First-principles data

compound	symmetry	system	theory	remark	result	lab value
Pb₈Sn₂S₅Se₅	P1̄, #2	point defect S_Se⁰ (site 1 of 3), 40-atom simulation cell	MS0	-	calculated largest gap near E_F 0.207 eV; calculated energy gap between occupied and unoccupied states 0.207 eV	-
Hf₂S	P6₃/mmc, #194	point defect Ir_Hf, 1 of 16 replaced	GGA-PBEsol	-	substitution energy E_sub 1.0 eV	-
Pt5Ni4	C2/m	-	r²SCAN	-	density of electronic states g(E) within roughly 0.2 eV on either side of the Fermi level 1.078 states/eV per atom; spin polarization around the Fermi energy -65.50 %; maximum atom-resolved spin moment 0.973 Bohr magnetons	-
Nb₂WMoSe₈	P3m1, #156	point defect v_Se⁰ (site 4 of 8), vs. pure elements, 36 atoms/cell	rMS-RPBEl	doubtful: it includes the strain energy of another functional's geometry	E_form 3.2 eV	-
Ti2Co3Ir	Pmn21	-	HSE	doubtful: it relaxed to a cell whose proportions differ from the given one's by over 8%	density of electronic states g(E) within roughly 0.4 eV on either side of the Fermi level 0.436 states/eV per atom	-
In2Au2Sn	P-3m1	(10-10) surface, 11.9 Å film	rev-vdW-DF2	doubtful: it includes the strain energy of another functional's geometry	surface energy per unit area 0.9 J/m^2	-
CaPb (110) surface	P4/mmm, #123	12.6 Å thin film	r²SCAN+rVV10	-	calculated band gap 0.0 eV	-
HgPb2Br4	C2/m	(110) surface, 4.2 Å film	r²SCAN	-	VBM depth below vacuum 6.6 eV	-
Ga₃BAs₄	P1, #1	point defect v_Ga⁰ (site 3 of 3), 32-atom simulation cell	HSE	-	calculated largest gap near E_F 0.716 eV; calculated energy gap between occupied and unoccupied states 0.000 eV	-
Sr2P2O7	C2/m	(110) surface, 17.0 Å film	r²SCAN	-	VBM depth below vacuum 5.7 eV	-
CrB-type NbB (100) surface	-	4.9 Å thin film	r²SCAN+D3(BJ)-ATM	-	workfunction 3.9 eV	NbB (Cmcm): work function = 3.61 eV (298 K)
CsNa₂Bi	Pmmn, #59	point defect v_Na⁰, vs. pure elements, 32 atoms/cell	PET-OMat-S (machine-learned potential)	-	E_form 0.7 eV	-